DFT results

Within DFT (PBEsol), tetragonal titanium oxide TiO2 (#136) (with the lattice vectors of SnO2) is found to have a minimum optical phonon frequency ω_min at the Γ point (imaginary modes negative) of -323.6 1/cm.
Within DFT (PBEsol), cubic copper tungsten oxide CuWO3 (#221) is found to have a minimum optical phonon frequency ω_min at the Γ point (imaginary modes negative) of -78.31 1/cm.
Within MACE-MPA-0 (machine-learned potential), trigonal mercury cadmium selenide HgCdSe2 (#156) (at p = 4 GPa) is found to have a minimum optical phonon frequency ω_min at the Γ point (imaginary modes negative) of 18.39 1/cm.
monoclinic gallium aluminum nitride Ga5AlN6 (#8) was studied in GFN1-xTB (tight binding), where its minimum optical phonon frequency ω_min at the Γ point (imaginary modes negative) equals 96.74 1/cm.